Relaxed structures from a DFT study of one added water molecule (whole or as two hydroxyls) in amorphous Ga2O3

They can include metastable forms and reference structures, such as a clean host or a free molecule. Learned potentials proposed many of the starting structures, and made any amorphous part.

A periodic cell (72 Ga, 2 H and 109 O atoms), relaxed in r2SCAN:
183
Lattice="12.8044 0 0 0 12.8044 0 0 0 12.8044" pbc="T T T"
O 8.501 9.349 0.071
O 0.172 11.712 0.103
O 6.221 1.32 0.224
Ga 7.996 1.921 0.195
O 10.292 12.053 0.157
Ga 2.86 7.64 0.265
O 11.59 1.905 0.426
O 5.364 11.093 0.427
Ga 1.881 12.654 0.481
O 11.787 8.757 0.705
O 3.652 2.533 0.849
O 4.298 6.384 0.788
Ga 8.731 11.132 0.761
Ga 11.723 0.08 0.897
O 3.993 8.933 1.049
Ga 7.203 5.034 1.147
Ga 9.933 8.608 1.062
H 11.208 2.476 1.235
Ga 12.587 7.161 1.284
O 2.475 11.016 1.257
O 1.558 7.472 1.519
Ga 5.329 2.26 1.564
O 0.867 3.393 1.686
O 6.765 6.731 1.764
O 8.521 1.69 1.942
O 5.799 4.043 1.96
Ga 5.07 7.674 1.95
O 7.461 11.797 2.05
O 1.955 0.777 2.099
O 9.753 10.22 2.125
O 10.843 3.387 2.196
Ga 5.939 10.788 2.166
O 8.575 4.777 2.44
O 11.653 5.976 2.41
Ga 2.36 2.582 2.494
O 6.293 9.055 2.639
O 12.104 0.208 2.697
Ga 12.384 4.25 2.666
O 9.409 7.677 2.705
Ga 2.966 10.613 2.922
O 5.686 1.244 3.047
Ga 9.227 3.073 3.027
Ga 9.92 5.924 3.044
Ga 7.606 7.803 2.966
Ga 7.611 0.549 3.211
Ga 4.723 4.91 3.198
H 2.218 5.129 3.239
O 3.164 4.038 3.253
O 4.602 11.413 3.293
O 1.459 5.813 3.441
Ga 1.64 7.701 3.45
O 12.753 8.383 3.401
O 4.617 6.76 3.598
Ga 0.974 0.316 3.699
O 3.03 8.923 3.691
Ga 9.532 10.731 3.834
O 9.361 12.575 3.777
Ga 10.962 0.575 4.128
O 1.819 11.492 4.11
O 7.829 2.365 4.348
O 1.881 1.823 4.372
O 0.041 3.905 4.391
Ga 4.982 0.006 4.498
O 10.371 2.28 4.568
O 9.965 5.161 4.724
O 7.396 7.217 4.722
O 6.799 12.509 4.736
O 5.718 4.413 4.765
Ga 12.176 9.249 4.838
O 8.216 10.141 5.041
O 10.96 10.648 5.001
Ga 3.961 8.06 5.116
O 12.445 0.26 5.185
Ga 1.056 5.522 5.239
Ga 6.162 2.67 5.257
O 1.95 7.253 5.52
O 5.522 9.255 5.513
O 4.76 1.526 5.583
Ga 11.451 3.769 5.6
Ga 6.236 5.966 5.561
Ga 7.267 8.742 5.798
Ga 2.119 10.911 5.845
Ga 8.9 2.124 5.932
O 10.864 8.324 5.914
Ga 1.607 2.674 5.982
O 0.718 9.623 6.024
Ga 7.748 11.731 6.114
O 3.934 11.914 6.094
O 12.277 5.549 6.183
O 2.154 4.469 6.284
Ga 9.102 5.17 6.347
O 4.804 6.822 6.32
O 8.953 0.37 6.472
O 3.189 9.425 6.489
O 12.67 2.787 6.739
O 9.88 3.522 6.729
O 7.236 2.684 6.822
O 7.435 5.608 6.908
Ga 10.439 9.877 6.896
Ga 4.862 10.285 6.927
Ga 12.406 12.466 6.9
Ga 11.491 6.968 6.955
Ga 3.983 0.687 7.234
Ga 1.612 8.364 7.208
O 1.38 12.018 7.163
O 6.311 11.397 7.326
O 2.604 1.926 7.396
O 7.739 8.306 7.518
O 8.928 10.898 7.491
O 10.028 6.122 7.666
O 11.722 10.959 7.674
O 11.221 0.729 7.887
Ga 2.462 5.21 7.97
O 12.769 7.707 8.019
Ga 4.605 7.324 8.089
O 2.787 7.007 8.184
Ga 9.558 12.657 8.227
O 5.423 0.964 8.376
Ga 12.027 2.335 8.4
Ga 6.894 2.077 8.519
O 3.862 4.081 8.489
O 5.031 9.052 8.48
Ga 7.612 6.688 8.613
O 10.343 9.147 8.727
O 1.833 9.454 8.909
Ga 8.468 9.457 8.929
Ga 1.787 11.31 8.868
O 3.278 12.382 8.93
O 7.977 0.593 9.021
Ga 2.349 2.747 9.114
O 5.756 6.266 9.095
Ga 6.512 12.169 9.062
Ga 10.195 5.064 9.223
O 0.734 1.764 9.333
O 10.781 3.329 9.295
O 1.376 4.429 9.253
O 8.387 5.223 9.476
Ga 11.46 10.641 9.518
Ga 5.232 4.485 9.576
Ga 12.263 7.787 9.816
O 7.071 10.461 9.774
O 6.657 3.338 9.851
O 0.34 11.726 9.949
O 9.957 11.698 9.865
O 8.197 7.903 9.988
O 11.186 6.312 10.179
Ga 5.587 9.418 10.283
Ga 2.404 8.516 10.449
Ga 3.828 0.327 10.518
O 1.009 7.055 10.491
O 3.449 2.168 10.551
O 5.563 12.541 10.644
Ga 0.249 0.605 10.694
O 11.29 1.005 10.787
O 12.037 9.395 10.777
O 3.911 9.893 10.848
Ga 0.788 5.236 10.991
Ga 7.857 4.447 11.107
Ga 10.738 2.776 11.217
Ga 9.677 0.01 11.334
O 4.74 4.684 11.347
O 3.442 7.21 11.312
O 12.354 3.74 11.409
O 9.759 4.409 11.532
O 9.084 1.78 11.56
O 6.046 8.209 11.605
Ga 7.911 7.793 11.835
Ga 5.143 6.506 11.89
Ga 3.542 3.43 12.02
Ga 10.743 5.906 11.989
O 7.075 5.97 12.031
O 3.136 12.263 11.974
O 1.921 4.224 12.097
O 1.775 9.217 12.128
O 8.006 12.157 12.137
O 1.167 1.262 12.168
Ga 6.226 12.408 12.33
Ga 0.07 9.881 12.426
O 12.444 6.022 12.623
Ga 3.639 10.447 12.633
Ga 0.545 2.938 12.727
O 9.546 7.072 12.728
O 7.496 3.65 12.751

A periodic cell (72 Ga, 2 H and 109 O atoms), relaxed in HSE06:
183
Lattice="12.8044 0 0 0 12.8044 0 0 0 12.8044" pbc="T T T"
O 8.508 9.342 0.066
O 0.179 11.682 0.132
O 6.24 1.328 0.224
Ga 8.005 1.943 0.205
O 10.298 12.043 0.169
Ga 2.862 7.658 0.269
O 5.385 11.108 0.433
O 11.627 1.862 0.465
Ga 1.883 12.645 0.481
O 11.781 8.738 0.7
O 3.66 2.532 0.846
O 4.295 6.397 0.786
Ga 8.735 11.119 0.762
Ga 11.734 0.044 0.923
Ga 9.93 8.595 1.058
O 4.003 8.937 1.051
H 11.23 2.426 1.241
Ga 7.202 5.024 1.164
Ga 12.59 7.141 1.259
O 2.503 11.023 1.265
O 1.553 7.464 1.514
Ga 5.33 2.25 1.564
O 0.864 3.396 1.677
O 6.759 6.717 1.764
O 8.513 1.695 1.951
O 5.798 4.032 1.966
Ga 5.069 7.67 1.955
O 1.936 0.783 2.094
O 9.74 10.2 2.133
O 7.473 11.787 2.055
O 10.835 3.385 2.195
Ga 5.95 10.784 2.169
O 8.577 4.768 2.449
O 11.66 5.967 2.391
Ga 2.348 2.585 2.49
O 6.304 9.048 2.623
O 12.103 0.177 2.722
Ga 12.373 4.235 2.658
O 9.4 7.652 2.683
Ga 2.977 10.618 2.933
O 5.692 1.22 3.031
Ga 9.23 3.065 3.034
Ga 9.93 5.911 3.034
Ga 7.604 7.788 2.958
Ga 7.613 0.544 3.209
O 3.162 4.035 3.24
Ga 4.72 4.902 3.202
H 2.22 5.144 3.24
O 4.616 11.406 3.301
Ga 1.633 7.71 3.439
O 12.755 8.392 3.418
O 1.479 5.827 3.453
O 4.621 6.752 3.596
Ga 0.973 0.312 3.704
O 3.027 8.921 3.686
Ga 9.529 10.731 3.836
O 9.365 12.572 3.782
Ga 10.963 0.569 4.143
O 1.838 11.502 4.121
O 1.86 1.831 4.366
O 7.824 2.369 4.358
O 0.034 3.927 4.384
Ga 4.999 0.008 4.495
O 10.367 2.275 4.564
O 9.975 5.174 4.722
O 7.385 7.229 4.714
O 6.809 12.513 4.737
O 5.713 4.415 4.77
Ga 12.178 9.252 4.853
O 8.215 10.148 5.048
O 10.951 10.637 5.005
Ga 3.944 8.061 5.121
O 12.442 0.249 5.198
Ga 1.062 5.534 5.24
Ga 6.168 2.68 5.275
O 1.958 7.263 5.526
O 5.513 9.255 5.516
O 4.773 1.524 5.576
Ga 11.451 3.788 5.592
Ga 6.231 5.975 5.551
Ga 7.257 8.75 5.789
Ga 8.898 2.128 5.93
O 10.875 8.333 5.935
Ga 2.12 10.916 5.855
Ga 1.603 2.68 5.979
O 0.724 9.626 6.031
Ga 7.751 11.74 6.119
O 3.938 11.92 6.103
O 12.283 5.565 6.177
O 2.142 4.472 6.29
Ga 9.11 5.181 6.341
O 4.807 6.833 6.313
O 8.949 0.383 6.481
O 3.189 9.434 6.491
O 12.666 2.796 6.725
O 9.878 3.53 6.708
O 7.236 2.689 6.833
O 7.443 5.625 6.886
Ga 10.43 9.885 6.902
Ga 4.863 10.289 6.926
Ga 12.406 12.459 6.91
Ga 11.498 6.973 6.963
Ga 3.986 0.691 7.229
Ga 1.615 8.367 7.213
O 1.376 12.008 7.176
O 6.311 11.401 7.327
O 2.605 1.928 7.389
O 7.725 8.312 7.508
O 8.926 10.914 7.491
O 10.04 6.116 7.659
O 11.716 10.958 7.681
O 11.223 0.727 7.89
Ga 2.456 5.206 7.976
O 12.771 7.716 8.027
Ga 4.597 7.33 8.079
O 2.787 6.999 8.173
Ga 9.555 12.664 8.233
O 5.421 0.965 8.373
Ga 12.027 2.338 8.38
Ga 6.886 2.08 8.524
O 3.854 4.081 8.495
O 5.02 9.054 8.482
Ga 7.596 6.693 8.601
O 10.316 9.169 8.728
O 1.847 9.452 8.921
Ga 8.448 9.458 8.918
Ga 1.783 11.308 8.88
O 3.265 12.388 8.945
O 7.969 0.599 9.017
Ga 2.349 2.742 9.111
O 5.746 6.263 9.072
Ga 6.511 12.174 9.06
Ga 10.184 5.073 9.224
O 0.726 1.769 9.32
O 10.79 3.342 9.274
O 1.377 4.42 9.256
O 8.376 5.234 9.46
Ga 11.443 10.633 9.519
Ga 5.221 4.494 9.577
O 6.652 3.355 9.842
Ga 12.292 7.773 9.826
O 7.057 10.462 9.763
O 9.966 11.72 9.871
O 8.176 7.907 9.975
O 0.334 11.726 9.951
O 11.182 6.322 10.166
Ga 5.58 9.416 10.28
Ga 3.829 0.325 10.525
O 3.443 2.164 10.549
O 1.024 7.032 10.494
Ga 2.409 8.524 10.465
O 5.57 12.555 10.647
Ga 0.241 0.61 10.676
O 11.29 1.016 10.796
O 12.047 9.387 10.766
O 3.915 9.898 10.868
Ga 0.786 5.215 10.997
Ga 7.844 4.468 11.097
Ga 10.728 2.785 11.173
O 4.724 4.689 11.343
O 3.447 7.226 11.319
Ga 9.691 0.011 11.355
O 12.338 3.726 11.425
O 9.753 4.422 11.483
O 9.103 1.78 11.585
O 6.045 8.209 11.595
Ga 7.907 7.795 11.822
Ga 5.139 6.511 11.896
Ga 3.536 3.424 12.017
Ga 10.734 5.912 11.967
O 7.062 5.975 12.019
O 3.154 12.271 11.99
O 1.907 4.191 12.089
O 1.765 9.202 12.135
O 8.019 12.149 12.141
O 1.161 1.239 12.155
Ga 6.245 12.419 12.326
Ga 0.065 9.866 12.427
O 12.432 6.019 12.599
Ga 3.669 10.463 12.648
Ga 0.532 2.905 12.728
O 7.518 3.67 12.749
O 9.54 7.071 12.707

A periodic cell (72 Ga and 108 O atoms), relaxed in r2SCAN:
180
Lattice="12.8044 0 0 0 12.8044 0 0 0 12.8044" pbc="T T T"
O 12.367 5.923 0.01
O 7.546 3.817 0.118
O 8.545 9.345 0.069
O 0.146 11.77 0.117
O 10.277 12.128 0.206
O 6.244 1.389 0.277
Ga 8.005 2.053 0.277
O 11.546 2.061 0.315
Ga 2.889 7.6 0.337
O 5.382 11.14 0.495
Ga 1.851 12.692 0.491
O 11.793 8.748 0.696
Ga 11.696 0.288 0.829
O 4.354 6.388 0.79
Ga 8.773 11.116 0.782
O 3.606 2.611 0.945
Ga 9.94 8.556 1.055
O 3.992 8.933 1.094
Ga 12.617 7.197 1.314
O 2.472 11.05 1.283
Ga 7.136 4.942 1.506
Ga 5.274 2.24 1.635
O 0.819 3.405 1.629
O 6.876 6.756 1.608
O 1.636 7.219 1.651
Ga 5.178 7.687 1.884
O 8.547 1.763 2.011
O 1.966 0.828 2.112
O 5.62 4.041 2.119
O 7.506 11.841 2.053
O 10.553 4.113 2.209
O 9.732 10.156 2.171
Ga 6.02 10.785 2.206
Ga 12.339 4.347 2.463
O 12.127 0.318 2.644
Ga 2.271 2.682 2.557
O 6.403 9.035 2.604
O 11.971 6.184 2.723
O 9.502 7.541 2.661
Ga 7.703 7.729 2.93
Ga 3.019 10.729 2.942
O 8.302 4.818 2.953
O 5.708 1.233 3.092
Ga 9.193 3.138 3.107
Ga 10.065 5.797 3.073
Ga 7.655 0.558 3.256
Ga 4.508 4.932 3.342
O 0.073 8.762 3.272
O 4.678 11.436 3.317
O 2.845 4.253 3.413
Ga 1.679 7.948 3.376
O 4.771 6.796 3.561
Ga 0.98 0.323 3.686
O 3.119 9.062 3.729
O 9.411 12.58 3.799
Ga 9.597 10.736 3.868
Ga 10.989 0.648 4.069
O 0.123 3.989 4.183
O 1.856 11.529 4.157
O 1.886 1.822 4.393
O 7.823 2.316 4.441
O 10.426 2.377 4.421
Ga 5.045 0.002 4.537
O 7.444 7.217 4.694
O 2.149 6.866 4.765
Ga 12.204 9.228 4.849
O 6.85 12.478 4.758
O 5.607 4.389 4.86
Ga 1.35 5.235 4.914
O 10.211 5.283 4.863
Ga 4.109 8.045 4.994
O 8.272 10.139 5.06
O 10.994 10.614 5.08
O 12.436 0.245 5.156
Ga 6.171 2.677 5.353
Ga 11.582 3.908 5.541
Ga 6.319 5.936 5.532
O 5.582 9.272 5.5
O 4.791 1.486 5.65
Ga 7.323 8.727 5.78
Ga 2.192 10.821 5.842
O 10.971 8.25 5.928
Ga 8.924 2.128 5.981
O 0.845 9.419 5.992
Ga 1.673 2.56 6.057
O 12.646 5.526 6.133
Ga 7.79 11.709 6.148
O 3.968 11.848 6.146
O 2.297 4.333 6.223
O 4.871 6.829 6.263
Ga 9.209 5.166 6.405
O 8.978 0.374 6.504
O 3.232 9.311 6.513
O 12.696 2.779 6.669
O 9.973 3.483 6.681
O 7.268 2.705 6.903
O 7.526 5.62 6.88
Ga 11.696 6.852 6.876
Ga 10.483 9.784 6.946
Ga 12.4 12.386 6.853
Ga 4.908 10.243 6.95
O 1.386 11.92 7.138
Ga 4.035 0.627 7.294
O 6.343 11.392 7.353
O 2.633 1.841 7.468
O 7.765 8.299 7.51
Ga 1.619 8.467 7.454
O 8.981 10.878 7.511
O 10.262 6.025 7.671
O 11.798 10.867 7.688
O 11.267 0.671 7.868
Ga 2.441 5.153 7.878
O 2.75 6.968 7.992
Ga 4.589 7.316 8.021
O 12.781 7.724 8.075
Ga 12.002 2.334 8.345
Ga 9.586 12.651 8.256
O 5.468 0.96 8.427
O 3.843 4.069 8.52
O 5.012 9.027 8.515
Ga 6.937 2.087 8.6
Ga 7.593 6.686 8.637
O 10.356 9.117 8.781
Ga 8.464 9.468 8.938
Ga 1.787 11.363 8.894
O 5.723 6.245 9.032
O 1.867 9.495 9.027
O 3.308 12.375 8.969
O 8.012 0.588 9.069
Ga 6.529 12.174 9.106
Ga 2.347 2.738 9.153
O 1.354 4.423 9.181
O 0.709 1.778 9.316
O 10.757 3.268 9.291
Ga 10.239 5.021 9.273
O 8.422 5.222 9.426
Ga 11.468 10.645 9.541
Ga 5.216 4.484 9.609
O 7.046 10.461 9.779
O 6.666 3.357 9.924
Ga 12.197 7.791 9.856
O 9.95 11.671 9.884
O 8.144 7.934 9.981
O 0.339 11.748 9.958
O 11.189 6.295 10.251
Ga 5.569 9.421 10.323
O 0.97 7.056 10.54
Ga 3.843 0.335 10.567
O 3.445 2.169 10.593
Ga 2.378 8.545 10.59
Ga 0.197 0.632 10.686
O 11.222 0.975 10.742
O 5.582 12.568 10.704
O 12.065 9.421 10.805
Ga 0.792 5.21 10.905
O 3.885 9.901 10.922
Ga 7.855 4.501 11.13
Ga 10.739 2.726 11.336
O 12.34 3.807 11.316
O 3.429 7.205 11.348
Ga 9.616 0.005 11.353
O 4.699 4.676 11.368
O 9.74 4.38 11.503
O 9.015 1.783 11.615
O 7.01 6.034 11.749
O 6.024 8.288 11.698
Ga 7.89 7.788 11.832
Ga 5.163 6.508 11.875
Ga 10.729 5.852 12.042
O 3.15 12.287 12.025
O 1.157 1.284 12.138
Ga 3.505 3.445 12.065
O 1.885 4.228 12.064
O 8 12.065 12.12
O 1.725 9.149 12.268
Ga 6.264 12.454 12.39
Ga 0.047 9.94 12.474
Ga 0.449 2.948 12.68
O 9.516 7.046 12.702
Ga 3.682 10.482 12.705
